DFT-HSE06 run on orthorhombic tantalum carbide in Cmcm, fixed TaB cell finished: softest optical mode frequency at q = 0 (negative if unstable) = -107.3 cm-1